Computed values

r²SCAN predicts that BaLa2S4 [Pm] has a magnetization M of 0.0 μB per atom.